Computed values

## interstitial H in amorphous In-W oxide (In:W = 14:1)
HISS results
remark: a learned potential made the glass; not checked against measurements; in r2SCAN it would probably ionise first at most sites
standard deviation over sites of the lowest single-hop barrier (charge -1, H moves among the metals): 0.43 eV